First-principles data

[PBE] La₄AgHgCu₂Sb₈ (I4̄2m), under uniaxial strain of -2% in the [001] direction: unit-cell parameter a = 6.326 angstrom, c-axis lattice parameter = 20.90 angstrom, D_calc = 7.803 g/cm3, mean distance to the closest neighbouring atom = 3.028 angstrom, minimum first-shell distance around Cu = 2.845 angstrom, maximum distance from Cu to its first-shell neighbors = 3.502 angstrom